Compound & System & Functional & Remark & Mean phonon-defect scattering rate (2 THz) [ns⁻¹] & Mean phonon-defect scattering rate (3 THz) [ns⁻¹] & Mean phonon-defect scattering rate (4 THz) [ns⁻¹] & Mean phonon-defect scattering rate (6 THz) [ns⁻¹] & Mean phonon-defect scattering rate (8 THz) [ns⁻¹] & Mean phonon-defect scattering rate (12 THz) [ns⁻¹] \\
\hline
β-SiC & Er on C's site, charge +3, Er relaxed off the site, like an interstitial beside a vacancy, no free-carrier scattering, 1e20 defects/cm³ & PBEsol (partly with r2SCAN force constants) + T-matrix and Boltzmann transport & the same calculation in r2SCAN missed its lab check on dopants that give free carriers; the defect's scattering is probably a little low; from a small supercell, whose images affect the defect strongly & 130 & 72 & 220 & 110 & 200 & 190 \\